Calculated properties

ordered ZnS0.5Se0.5 (No. 156) / rVV10 / hole effective mass (harmonic mean over directions): 0.342 m_e
SnGeO2 (Cmc21) / DFT-LDA / hole effective mass (harmonic mean over directions): 1.003 m_e
ordered In0.5Ga0.5S0.5Se0.5 (No. 160), [11-20] axis strained uniaxially by -3% / PBE+D3(BJ) / hole effective mass (harmonic mean over directions): 0.277 m_e / elastic strain energy: 5.688 meV/atom / longitudinal stress in uniaxial tension (+) or compression (−): -2.406 GPa
8H-SiC (P63mc), +1.6% biaxial strain in the (0001) plane / GFN1-xTB (tight binding) / hole effective mass (harmonic mean over directions): 0.738 m_e / elastic strain energy: 8.629 meV/atom / average of the two in-plane principal stresses (tension taken as positive): 7.455 GPa [expt.: unstrained SiC (6H, P63mc): hole mass 1 m_e (single overall value)]
Ca2Zn3O5 (No. 71) / DFT (PBE) (remark: doubtful) / hole effective mass (harmonic mean over directions): 1.362 m_e
Ba2SnTiO6 (No. 123), shear strain of +1.5% between the [100] and [001] directions / DFT (PBE) / hole effective mass (harmonic mean over directions): 1.110 m_e / elastic strain energy: 1.009 meV/atom / shear stress component: 1.553 GPa
Mg3STe2 (No. 164) / optB88-vdW / hole effective mass (harmonic mean over directions): 0.345 m_e
ordered SnS1.75Se0.25 (No. 160), +3.6% equibiaxial strain in (0001), other strain components zero / DFT (PBEsol) / hole effective mass (harmonic mean over directions): 0.822 m_e / elastic strain energy: 17.17 meV/atom / average of the two in-plane principal stresses (tension taken as positive): 3.070 GPa